compound  symmetry  system  method  remark  result
gaseous ZrCl(OH)3  -  name: chlorotrihydroxozirconium  PBE0-D3(BJ)//ωB97X-D3(BJ)  not checked against measurements; a structure keeps a stray imaginary mode  adiabatic ionization energy 10.27 eV
the gas-phase dissociation SiMe2(NMe2) → SiMe2 + NMe2  -  -  ωB97M-V//ωB97X-D3(BJ)  not checked against measurements  bond dissociation energy at 0 K 2.77 eV
amorphous HfO2 with 6.7 OH per 100 Å² of surface  -  reaction O-H* + Ru(tmm)(CO)3 → O-Ru(CO)3(tmm·H)* (Ru(tmm)(CO)3 = tricarbonyl(trimethylenemethane)ruthenium) at a full inhibitor layer of ethanol (bound by EtOH + OH* → C2H5O* + H2O; 5.9 per nm²), less one molecule per cell,, supercell area 1.19 nm², p_gas = 10 Pa  transition-state theory on r²SCAN+rVV10  not checked against measurements; from a constrained structure, not a true saddle; one patch of a glass that a learned potential made; with estimated vibrations  log10 of the prefactor of the reaction from the adsorbed state in s⁻¹ (250 °C) 11.9; log10 of the rate constant of the reaction from the adsorbed state in s⁻¹ (250 °C) -10.1
a-Si3N4 surface bearing 4.3 NH2 groups and 4.3 NH groups per nm²  -  reaction N-H* + Ru(C6H6)(chd) → N-Ru(chd)(C6H6·H)* (Ru(C6H6)(chd) = (benzene)(1,3-cyclohexadiene)ruthenium), supercell area 1.16 nm², p_gas = 10 Pa  transition-state theory on HSE06-D3(BJ)//r²SCAN+rVV10  r2SCAN+rVV10 missed its lab check on sticking probabilities; a lower path may exist; its edge-sharing tetrahedra may be unusually reactive; one patch of a glass that a learned potential made; the slab has a lower form; with estimated vibrations  log10 of the rate constant of the reaction from the adsorbed state in s⁻¹ (250 °C) -4.9
amorphous In-Ga-Zn-O (In:Ga:Zn = 1:4:1)  -  Ga atom (bonded to 4 O; 3.57 Å from the defect) at an O vacancy holding two H (charge +2; as one H on metal and a hydroxyl; the missing O was bonded to 1 In and 2 Ga; nearest metals Ga at 1.6 Å, Ga at 2.0 Å, In at 2.6 Å, Ga at 3.2 Å and Ga at 3.3 Å)  DFT (r2SCAN)  such values missed their lab check; a learned potential made the glass  quadrupole coupling C_Q of ⁷¹Ga 14.1 MHz; field-gradient asymmetry η 0.72
P at the Σ9 (221)[1-10] symmetric tilt grain boundary in fcc Cu  -  substitutional at Cu site, 2.61 solute atoms/nm²  r²SCAN + Landauer transport  this method missed its lab check on pure metals' clean boundaries; may not be converged  specific resistance added to the clean boundary's 0.158 fΩ m²; specific resistance 0.408 fΩ m²; mean electron reflection probability 31.7 %; Landauer conductance per area 0.7775 ×10¹⁵ S/m²
EtOH adsorbed on α-quartz SiO2(0001) with 9.7 geminal silanols per nm²  -  intact molecule, surface coverage 0.70 nm^-2  HSE06-D3//r²SCAN+rVV10  the same calculation in r2SCAN+rVV10 missed its lab check  adsorption energy (negative if bound) -0.68 eV
an isolated pair of neutral As and Mo atoms  -  lowest electronic state found, head-on collision, by centre-of-mass energy  scalar-relativistic CCSD(T)  not checked against measurements; less sure, as one determinant describes the pair poorly  distance of closest approach (at 100 eV) 1.110 Å
the gas-phase dissociative electron attachment e⁻ + SnBrI → SnI + Br⁻  -  -  B2GP-PLYP-D3(BJ)//ωB97X-D3(BJ)  not checked against measurements  thermochemical threshold energy at 0 K 0.07 eV
a-Al2O3 functionalized with OH at 7.2 groups/nm²  -  C atom (bonded to H, N and C; one of 2 alike) of intact adsorbed pyridine, surface concentration Γ = 0.90 nm⁻²  r²SCAN ΔSCF on r²SCAN+rVV10 geometries  not checked against measurements; one small patch, and a learned potential made the glass; the surface is metastable, as it has a lower form; less sure, as electrons probably drifted into a level that the hole pulls down  core-level C 1s binding-energy shift (relative to C bonded to H, N and C in gaseous pyridine) 0.24 eV; final-state (screening) part of the C 1s shift (relative to C bonded to H, N and C in gaseous pyridine) -0.99 eV
3C-CSi  F-43m  hydrogen on the carbon site, charge state +3, free-carrier scattering neglected, defect concentration 1 × 10²⁰ cm⁻³, T = 300 K, RTA  HSE06 (partly with r²SCAN force constants) + T-matrix and Boltzmann transport  the same calculation in r2SCAN missed its lab check on dopants that give free carriers; the defect's scattering is probably a little low; from a small supercell, whose images affect the defect strongly; rough, as an atom is too loosely held to be harmonic  phonon frequency (below which 50% of the heat is carried) 2.1 THz; phonon mean free path (below which 50% of the heat is carried) 1700 nm
Si2H6 adsorbed on Si-terminated NiSi2(111) precovered with 3.3 acac per nm²  -  1.54 nm² cell, acac: acetylacetonate  RPBE//rev-vdW-DF2  the same calculation in rev-vdW-DF2 missed its lab check on clean surfaces  adsorption energy (negative if bound) -0.03 eV